First-principles data

inverse spinel Fe2TiO4 (space group Imma) by r²SCAN+U → largest atom-resolved magnetic moment 3.44 μB, saturation magnetization 0.00 T, E(lowest non-FM order) − E(FM) -30 meV per magnetic atom [measured: Fe2TiO4 (phase not stated): ordered moment = 4.2 μB (for Fe, 4.2 K); Fe2TiO4 (spinel, Fd-3m): saturation moment per atom = 0.0514 μB]
NaSrBO3 (space group P2_1/c) by HSE → computed bandgap energy 5.69 eV
Y2MgS4 (space group Cmc2_1) by HSE → volume per atom 21.5 Å3/atom
Li3CrH2O2 (space group I4/mmm) by r²SCAN → volumetric mass density 2.85 g/cc, energy relative to competing phases 13 meV per atom, cohesive energy 3.78 eV per atom
NaSbO2 (space group C2/c) by GGA-PBE → E_form -1.47 eV per atom
Cs2SnSe3 (space group C2/m) by HSE → computed minimum direct band gap 2.78 eV
Pt6Sn2Si (space group P-62m) by r²SCAN → rigidity modulus 40 GPa, Young's modulus 112 GPa
Na2Co2O5 (space group Ccc2) by r²SCAN+rVV10 → volume per atom 15.7 Å3/atom
Cs2MnI4 (space group P21/m) by GGA-PBE → magnetic moment per atom 0.00 μB/atom
GdRh3Si2 (space group Imma) by GGA-PBE → rigidity modulus 92.4 GPa, Young's modulus 235 GPa
Ba3Fe2TiO9 (space group P6_3mc) by r²SCAN → volumetric mass density 6.12 g/cc, energy relative to competing phases 15 meV per atom, cohesive energy 5.68 eV per atom
BeGaBS4 (space group I-4) by HSE → computed minimum direct band gap 3.83 eV
LiSrAgTe2 (space group P3m1) by an optimally tuned hybrid (PBE-based) → tuned fraction of short-range exact exchange 41.5 %, Wannier spread Ω of the orbital used for tuning 3.11 Å²
YCu3Te3 (space group R-3) by HSE → computed bandgap energy 1.31 eV [measured: YCu3Te3 (trigonal, P-3): band gap = 0.72 eV (thermal gap from conductivity)]
FeCrO4 (space group I-4) by r²SCAN+U → E_form -1.61 eV per atom
Ta4VSi3 (space group I4/mcm), ISPIN = 1 by GGA-PBE → volume per atom 15.4 Å3/atom
BaIn2SiS6 (space group Cc) by r²SCAN+rVV10 → E_form -1.13 eV per atom
Li5GdAg4 (space group C2/m) by r²SCAN (remark: the magnetic order is undecided) → largest atom-resolved magnetic moment 7.25 μB, saturation magnetization 0.49 T, magnitude of the spin polarisation P at the Fermi energy 9 %
Gd4O5Se (space group P-3m1) by GGA-PBE → volumetric mass density 8.05 g/cc, energy relative to competing phases 36 meV per atom, cohesive energy 6.52 eV per atom
Mg2(OH)3Br (space group R-3m) by GGA-PBE → magnetic moment per atom 0.00 μB/atom
CrF2 (space group C2/m) by GGA-PBE → E_form -2.15 eV per atom [measured: CrF2 (P21/c): formation enthalpy = -778 kJ/mol (298 K)]
FeCo (space group P4/nmm) by r²SCAN → magnetic moment per atom 2.36 μB/atom [measured: FeCo (Pm-3m): saturation moment per atom = 2.42 μB (ordered alloy)]
NaRh6Si3B (space group P-6m2) by r²SCAN → E_form -0.56 eV per atom
NpRhSn (space group P-62m) by GGA-PBE → magnetic moment per atom 0.00 μB/atom
WRh3 (space group P6_3/mmc) by r²SCAN → volumetric mass density 14.56 g/cc, cohesive energy 6.35 eV per atom, N(EF) 0.77 per eV per atom
LuZr2Te2 (space group I4mm) by GGA-PBE → E_form -0.73 eV per atom
Tb3TiBi5 (space group Imm2) by r²SCAN+rVV10 (remark: 4f moments left out; the magnetic order is undecided) → magnetic moment per atom 0.19 μB/atom
YPb3(111) (space group Pm-3m) by r²SCAN → surface energy 0.41 J m-2
Ca3Pa2Si10 (space group R-3m) by r²SCAN → volumetric mass density 4.42 g/cc, energy relative to competing phases 110 meV per atom, cohesive energy 4.74 eV per atom, N(EF) 0.34 per eV per atom
KAg3Bi2O6 (space group C2) by r²SCAN → volume per atom 17.9 Å3/atom
alpha-PtO2 (space group P-3m1) by vdW-DF3-opt2 → volumetric mass density 10.78 g/cc, energy relative to competing phases 52 meV per atom [measured: density = 10.2 g/cm³]
KBaGeSi3 (space group P2_1), ISPIN = 1 by r²SCAN → volumetric mass density 3.61 g/cc, cohesive energy 3.67 eV per atom, N(EF) 0.50 per eV per atom